Calculated properties

According to DFT-r2SCAN, rhombohedral AgBiSe2 in R-3m has an Ag–Se nearest-neighbor distance of 2.88 angstrom and a Bi–Se nearest-neighbor distance of 2.96 angstrom. According to r²SCAN+U, Mn3B7O13F boracite (T/K = 600) has a lattice contribution to the thermal conductivity along a within one grain of size 100 nm of 3.5 W/(m·K), a κL ∥ b (within one 100 nm grain) of 3.5 W/(m·K) and a lattice contribution to the thermal conductivity along c within one grain of size 100 nm of 3.7 W/(m·K). At the DFT-r2SCAN level, olivine-type NaYGeO4 shows a max. polar LO freq. of 854 1/cm. At the DFT-HSE06 level, tetragonal Mn2VF6 in P4_2/mnm shows a high-frequency relative permittivity of 2.32, a refraction index of 1.52, a birefringence of 0.022, a sub-bandgap reflectance of 0.043 and an electronic polarisability of 8.51 Å³ per formula unit.